Within r²SCAN, tetragonal Li-Fe-Pd-Al compound LiFe$_{2}$Pd$_{3}$Al$_{6}$ [No. 99] is found to have a mass density of 6.23 g/cm3, a signed distance to the hull of all other phases (positive above) of 19 meV per atom, a cohesive energy of 4.32 eV per atom and a DOS at the Fermi level of 0.26 per eV per atom.